orthorhombic Li8BC7 in #42, closely spaced dopants; DFT (r2SCAN); cell length a: 10.95 angstrom; length of lattice vector b: 14.29 angstrom; c: 9.757 angstrom; shortest B···B pair distance d_min: 1.531 angstrom